First-principles data

## Si diffusion along the Σ5(210)[001] symmetric tilt GB in bcc W
PBEsol results
remark: the same calculation in r2SCAN missed its lab check; may depend on the cell's width
migration barrier of the pair of substitutional Si and a vacancy on W sites (along [001]): 2.17 eV
migration barrier of the pair of substitutional Si and a vacancy on W sites (along [1-20]): 3.35 eV
migration barrier of the Si interstitial or interstitialcy (along [001]): 1.32 eV